DFT results

RPBE//rev-vdW-DF2 predicts that the reaction Mo((CH3)3CN)2Cl2* + Al* → Mo((CH3)3CN)2Cl* + AlCl* on Mo(110) precovered with 14.3 Al per nm² (1.75 nm² cell) (remark: the clean surface was searched harder than the layer; the clean surface's cell may differ in width; the clean surface's value is doubtful) has a ΔΔE_TS (covered − clean, each vs. gas phase) of 2.01 eV.
r²SCAN+rVV10//rev-vdW-DF2 predicts that the reaction Ru(dmpd)* → Ru* + dmpd* on Ru(10-15) precovered with 13.3 O per nm² (1.35 nm² cell, dmpd: 2,4-dimethylpentadienyl) (remark: the same calculation in rev-vdW-DF2 missed its lab check on clean surfaces' barriers; the surface itself rearranges; the layer rearranges into a higher form than its reference, and a lower one may exist; the search may have missed a lower arrangement of the layer; the clean surface was searched harder than the layer; only an estimate, as no saddle converged; it binds differently on the clean surface; the clean surface's value is doubtful) has a ΔΔE_TS (covered − clean, each vs. gas phase) of 5.47 eV.
r²SCAN+rVV10//rev-vdW-DF2 gives the elementary step CH3CH2OH* → CH2CH2OH* + H* on the Ir(111) surface precovered by 2.5 Me-amd nm⁻² (1.61 nm² cell, Me-amd: N,N'-dimethylacetamidinate) (remark: the same calculation in rev-vdW-DF2 missed its lab check on clean surfaces' barriers; it binds differently on the clean surface; the clean surface's cell may differ in width) a ΔΔE_TS (covered − clean, each vs. gas phase) of 0.51 eV.